First-principles data

Task: estimate the rVV10 result for BaNi2PAs (P4mm) (spins alternating (100) planes).
Answer: largest local spin magnetic moment μ$_{spin}$ 0.000 μB

Task: estimate the LDA result for Re1 S3 Se1 Ti1 (P3m1) (-1% equibiaxial strain in (0001)).
Answer: largest local spin magnetic moment μ$_{spin}$ 0.004 μB

Task: estimate the r²SCAN result for Hg1 O14 P4 V2 (P$\bar{1}$).
Answer: largest local spin magnetic moment μ$_{spin}$ 1.850 μB

Task: estimate the PBE result for Ga1 Mo4 Te8 (F$\bar{4}$3m).
Answer: largest local spin magnetic moment μ$_{spin}$ 0.190 μB

Q: What does HSEsol give for Re1 Sn1 Te4 (P$\bar{6}$m2) (at 3 GPa)?
A: The largest local spin magnetic moment μ$_{spin}$ is 0.682 μB.

Q: What does PBE give for Co10 Cu1 Ni1 (P3m1) (-1.6% equibiaxial strain in (0001))?
A: The largest local spin magnetic moment μ$_{spin}$ is 1.734 μB and the mean in-plane stress σ$_∥$ (positive = tensile) is -7.623 GPa.

Task: estimate the PBE+U result for Co1 Cr4 Li5 O10 (R$\bar{3}$m).
Answer: largest local spin magnetic moment μ$_{spin}$ 2.950 μB

Q: What does PBEsol give for KCrAs2O7 (C2) (-4.5% biaxial strain in the (001) plane) (remark: doubtful: the cells may differ in a second way, such as a distortion that only some of them made, so their differences needn't come from the stated change)?
A: The largest local spin magnetic moment μ$_{spin}$ is 2.748 μB, the E$_{strain}$ is 14.04 meV per atom and the mean in-plane stress σ$_∥$ (positive = tensile) is -3.213 GPa.